First-principles data

MACE-MPA-0 (machine-learned potential) run on ordered In0.5Ga0.5P0.25As0.75 (P-4m2), neutral indium-site vacancy (VIn), 32-atom supercell, referenced to the pure elements finished: defect formation energy = 2.4 eV